DFT results

r2SCAN run on NaGa5Ti2O12 [Pbam] finished: calculated E_P at the smallest direct gap = 0.00 eV